Computed values

With r2SCAN+U, we obtain for BaCo₃V₂O₈(OH)₂ (R-3m) a mean Bader charge on barium atoms of 1.70 e, a mean Bader charge on cobalt atoms of 1.44 e, a mean Bader charge on vanadium atoms of 2.27 e, a mean Bader charge on oxygen atoms of -1.18 e and a mean Bader charge on hydrogen atoms of 0.65 e. Calculations on Ru₂PtGa₃ (Cmmm) with r2SCAN yield a mean Bader charge on ruthenium atoms of -0.56 e, a mean Bader charge on platinum atoms of -0.92 e and a mean Bader charge on gallium atoms of 0.68 e. Calculations on LaY₄S₆ (Cmcm) with r2SCAN yield a mean Bader charge on lanthanum atoms of 1.87 e, a mean Bader charge on yttrium atoms of 1.82 e and a mean Bader charge on sulfur atoms of -1.53 e. With r2SCAN, we obtain for Sr₂RhIrZn₆ (R-3m) a mean Bader charge on strontium atoms of 1.44 e, a mean Bader charge on rhodium atoms of -1.15 e, a mean Bader charge on iridium atoms of -1.51 e and a mean Bader charge on zinc atoms of -0.04 e. Calculations on Lu₂Ir₂O₇ (Fd-3m) with r2SCAN yield a mean Bader charge on lutetium atoms of 2.25 e, a mean Bader charge on iridium atoms of 1.81 e and a mean Bader charge on oxygen atoms of -1.16 e. With r2SCAN, we obtain for HfMnRuRh (F-43m) a mean Bader charge on hafnium atoms of 1.65 e, a mean Bader charge on manganese atoms of 0.68 e, a mean Bader charge on ruthenium atoms of -1.12 e and a mean Bader charge on rhodium atoms of -1.21 e. Calculations on BaHfS₃ (Pnma) with r2SCAN yield a mean Bader charge on barium atoms of 1.54 e, a mean Bader charge on hafnium atoms of 2.27 e and a mean Bader charge on sulfur atoms of -1.27 e. Calculations on RbBa₂BiO (P4/mmm) with r2SCAN+rVV10 yield a mean Bader charge on rubidium atoms of 0.69 e, a mean Bader charge on barium atoms of 1.32 e, a mean Bader charge on bismuth atoms of -1.86 e and a mean Bader charge on oxygen atoms of -1.48 e. With r2SCAN, we obtain for MgPd₆Ga₅ (Cmmm) a mean Bader charge on magnesium atoms of 1.62 e, a mean Bader charge on palladium atoms of -0.70 e and a mean Bader charge on gallium atoms of 0.52 e. Calculations on Ba₄PdN (C2/m) with r2SCAN+rVV10 yield a mean Bader charge on barium atoms of 0.84 e, a mean Bader charge on palladium atoms of -1.53 e and a mean Bader charge on nitrogen atoms of -1.84 e. With r2SCAN, we obtain for Y2Ir2Ga3 (C2/m) a mean Bader charge on yttrium atoms of 1.70 e, a mean Bader charge on iridium atoms of -1.75 e and a mean Bader charge on gallium atoms of 0.04 e. With r2SCAN, we obtain for HfTi2AgN (P4/mmm) a mean Bader charge on hafnium atoms of 1.53 e, a mean Bader charge on titanium atoms of 1.25 e, a mean Bader charge on silver atoms of -1.94 e and a mean Bader charge on nitrogen atoms of -2.10 e. Calculations on MnH₂I₂ (C2/m) with r2SCAN+U+rVV10 yield a mean Bader charge on manganese atoms of 1.22 e, a mean Bader charge on hydrogen atoms of -0.01 e and a mean Bader charge on iodine atoms of -0.60 e. Calculations on Ba₂EuO₄ (I4/mmm) with r2SCAN yield a mean Bader charge on barium atoms of 1.55 e, a mean Bader charge on europium atoms of 2.05 e and a mean Bader charge on oxygen atoms of -1.29 e. With r2SCAN, we obtain for CeNi₂Sn₂ (P4/nmm) a mean Bader charge on cerium atoms of 1.52 e, a mean Bader charge on nickel atoms of -0.61 e and a mean Bader charge on tin atoms of -0.15 e. Calculations on HfRhAu₂ (Cmcm) with r2SCAN yield a mean Bader charge on hafnium atoms of 1.89 e, a mean Bader charge on rhodium atoms of -0.58 e and a mean Bader charge on gold atoms of -0.66 e. Calculations on ZrFeGa (Imma) with r2SCAN yield a mean Bader charge on zirconium atoms of 1.25 e, a mean Bader charge on iron atoms of -0.54 e and a mean Bader charge on gallium atoms of -0.71 e. With r2SCAN, we obtain for Ba₂TiPoO₆ (Fm-3m) a mean Bader charge on barium atoms of 1.59 e, a mean Bader charge on titanium atoms of 2.33 e, a mean Bader charge on polonium atoms of 2.39 e and a mean Bader charge on oxygen atoms of -1.32 e. With r2SCAN+rVV10, we obtain for C₁₂H₄Cl₃O₅S₅ (P-1) a mean Bader charge on carbon atoms of 0.08 e, a mean Bader charge on hydrogen atoms of 0.19 e, a mean Bader charge on oxygen atoms of -1.29 e, a mean Bader charge on sulfur atoms of 1.04 e and a mean Bader charge on chlorine atoms of -0.14 e. Calculations on MgZnV4O10 (Amm2) with r2SCAN+U yield a mean Bader charge on magnesium atoms of 1.77 e, a mean Bader charge on zinc atoms of 1.42 e, a mean Bader charge on vanadium atoms of 2.13 e and a mean Bader charge on oxygen atoms of -1.17 e. With r2SCAN, we obtain for ScTi₂SnC (P4/mmm) a mean Bader charge on scandium atoms of 1.50 e, a mean Bader charge on titanium atoms of 1.27 e, a mean Bader charge on tin atoms of -1.74 e and a mean Bader charge on carbon atoms of -2.30 e. With r2SCAN, we obtain for Ag₂Se₂O₇ (C2/m) a mean Bader charge on silver atoms of 0.82 e, a mean Bader charge on selenium atoms of 2.90 e and a mean Bader charge on oxygen atoms of -1.06 e. With r2SCAN, we obtain for Y₆Mg₂₃ (Fm-3m) a mean Bader charge on yttrium atoms of 1.15 e. Calculations on Rb₂NaRh₃F₁₂ (R-3m) with r2SCAN yield a mean Bader charge on rubidium atoms of 0.94 e, a mean Bader charge on sodium atoms of 0.90 e, a mean Bader charge on rhodium atoms of 1.68 e and a mean Bader charge on fluorine atoms of -0.65 e. Calculations on K3CaCe2O6 (C2/m) with r2SCAN+U yield a mean Bader charge on potassium atoms of 0.81 e, a mean Bader charge on calcium atoms of 1.56 e, a mean Bader charge on cerium atoms of 2.19 e and a mean Bader charge on oxygen atoms of -1.39 e. Calculations on RbP₂IO₈ (C2/m) with r2SCAN yield a mean Bader charge on rubidium atoms of 0.92 e, a mean Bader charge on phosphorus atoms of 3.84 e, a mean Bader charge on iodine atoms of 2.82 e and a mean Bader charge on oxygen atoms of -1.43 e. With r2SCAN+rVV10, we obtain for Tl₃BiSc₂Te₆ (C2/m) a mean Bader charge on thallium atoms of 0.48 e, a mean Bader charge on bismuth atoms of 0.85 e, a mean Bader charge on scandium atoms of 1.70 e and a mean Bader charge on tellurium atoms of -0.95 e. Calculations on Ba2Cu3F10 (C2/m) with r2SCAN+U yield a mean Bader charge on barium atoms of 1.74 e, a mean Bader charge on copper atoms of 1.45 e and a mean Bader charge on fluorine atoms of -0.78 e. Calculations on BaU₄O₁₀ (I4/mmm) with r2SCAN+U yield a mean Bader charge on barium atoms of 1.57 e, a mean Bader charge on uranium atoms of 2.76 e and a mean Bader charge on oxygen atoms of -1.26 e. With r2SCAN, we obtain for Ca2Rh3IrAs4 (P-4m2) a mean Bader charge on calcium atoms of 1.43 e, a mean Bader charge on rhodium atoms of -0.50 e, a mean Bader charge on iridium atoms of -0.61 e and a mean Bader charge on arsenic atoms of -0.18 e. Calculations on LaAuTeS (Pbcm) with r2SCAN+rVV10 yield a mean Bader charge on lanthanum atoms of 1.85 e, a mean Bader charge on gold atoms of -0.32 e, a mean Bader charge on tellurium atoms of -0.38 e and a mean Bader charge on sulfur atoms of -1.15 e. Calculations on Nb₆VCr (I4/mmm) with r2SCAN yield a mean Bader charge on niobium atoms of 0.03 e, a mean Bader charge on vanadium atoms of 0.20 e and a mean Bader charge on chromium atoms of -0.36 e.